Calculated properties

Crystal & System & Theory & Mean Born effective charge of Zr [e] & Mean Born effective charge of O [e] & Mean Born effective charge of C [e] \\
\hline
O-deficient, C-doped monoclinic ZrO$_2$ (P21/c), 3.12% of anion sites holding C and 3.12% of O sites empty for charge neutrality & no applied stress or strain, modeled with a Zr$_{32}$C$_2$O$_{60}$ cell & r2SCAN+rVV10 & 5.22 & -2.67 & -3.54 \\